DFT results

* transition state of the gas-phase reaction CH3CH2SH + Si(OH)3(Si(OH)3) → SiH(OH)3 + Si(OH)3(SCH2CH3), singlet path; second reactant: a molecular model of an oxygen vacancy, which is an Si-Si bond; surface modeled: silica: ωB97X-D3(BJ) imaginary frequency magnitude 328 1/cm, sum of Hirshfeld charges on the atoms of the first reactant 0.36 e
* activated complex in the gas-phase protolytic reaction between SiCl4 and (CH3)3CNH2 that yields SiCl3NHC(CH3)3 and HCl, S = 0 pathway: ωB97X-D3(BJ) imaginary frequency magnitude 168 1/cm, sum of Hirshfeld charges on the atoms of the first reactant -0.33 e
* transition state of the gas-phase abstraction Ru(CH2CHCHCH2)(PhEt) + OH → Ru(cyclo[C(CHCH3)CHCHCHCHCH])(CH2CHCHCH2) + H2O, doublet path; PhEt: ethylbenzene: ωB97X-D3(BJ) imaginary frequency magnitude 1532 1/cm, additional inter-reactant Ru–O bond distance 2.12 Å, Mayer bond order of the additional Ru–O bond between the two reactants 0.45, sum of Hirshfeld charges on the atoms of the first reactant 0.17 e, net spin population on the first reactant fragment 0.94
* the transition state of the gas-phase ligand exchange SiH3N(CH3)2 + AlH3 → SiH4 + AlH2(N(CH3)2), singlet path: ωB97X-D3(BJ) imaginary frequency magnitude 119 1/cm, additional inter-reactant Si–Al bond distance 2.70 Å, Mayer bond order of the additional Si–Al bond between the two reactants 0.24, sum of Hirshfeld charges on the atoms of the first reactant 0.00 e
* transition state of the gas-phase ligand exchange Ni(CH2CHCH2)Cp + Zn(C2H5)2 → Ni(C2H5)Cp + Zn(CH2CHCH2)(C2H5), S = 0 pathway: ωB97X-D3(BJ) imaginary frequency magnitude 122 1/cm, additional inter-reactant Ni–Zn bond distance 2.42 Å, Mayer bond order of the additional Ni–Zn bond between the two reactants 0.24, sum of Hirshfeld charges on the atoms of the first reactant -0.07 e
* transition state of the gas-phase insertion TiCpCl3 + SiCl2 → Ti(SiCl3)CpCl2, S = 0 pathway: ωB97X-D3(BJ) imaginary frequency magnitude 87 1/cm, sum of Hirshfeld charges on the atoms of the first reactant 0.18 e
* the transition state of the gas-phase ligand exchange AlCl3 + Si2H6 → AlHCl2 + SiH3SiH2Cl, singlet path: ωB97X-D3(BJ) imaginary frequency magnitude 261 1/cm, additional inter-reactant Al–Si bond distance 2.89 Å, Mayer bond order of the additional Al–Si bond between the two reactants 0.18, sum of Hirshfeld charges on the atoms of the first reactant -0.05 e
* transition state of the gas-phase reaction HfCp2Cl2 + Si(OH)(CH3)(OSiH3)2 → Hf(OSi(CH3)(OSiH3)2)Cp2Cl + HCl, singlet path; second reactant: a molecular model of a silanol beside a methyl; surface modeled: a low-k organosilicate: ωB97X-D3(BJ) imaginary frequency magnitude 96 1/cm, sum of Hirshfeld charges on the atoms of the first reactant 0.05 e
* transition state of the gas-phase ligand exchange MoH2Cp2 + Al(C2H5)3 → MoH(C2H5)Cp2 + AlH(C2H5)2, S = 0 pathway: ωB97X-D3(BJ) imaginary frequency magnitude 493 1/cm, additional inter-reactant Mo–Al bond distance 3.21 Å, Mayer bond order of the additional Mo–Al bond between the two reactants 0.18, sum of Hirshfeld charges on the atoms of the first reactant 0.41 e
* transition state of the gas-phase ligand metathesis of TaCl5 with SiH2I2 yielding TaCl4I and SiH2ClI, S = 0 pathway: ωB97X-D3(BJ) imaginary frequency magnitude 118 1/cm, sum of Hirshfeld charges on the atoms of the first reactant -0.03 e
* HCl + Si(OCH3)(OSiH3)3 → Si(OH)(OSiH3)3 + CH3Cl transition state (gas phase), singlet path; second reactant: a molecular model of a methoxy group; surface modeled: silica: ωB97X-D3(BJ) imaginary frequency magnitude 587 1/cm, sum of Hirshfeld charges on the atoms of the first reactant -0.21 e
* oxidative addition (OA) saddle point of the gas-phase reaction MoCl4 + CH3OH → MoH(CH3O)Cl4, S = 0 pathway: ωB97X-D3(BJ) imaginary frequency magnitude 1089 1/cm, sum of Hirshfeld charges on the atoms of the first reactant 0.09 e